Simulation summary

clean AlN(10-10), surface N atom (bonded to 2 Al, and to W of the adsorbate; 0.2 Å above the adsorbate-free surface's top heavy atom; one of 2 alike) beside reacted WF6 (split into F4W (on Al and N) and 2 × F (on Al)), surface coverage 1.08 nm⁻² by r²SCAN+rVV10 (remark: other products may be lower) → shortest bond length N-Al 1.90 Å, longest bond length N-Al 1.95 Å, bond length N-W (to the adsorbate) 1.85 Å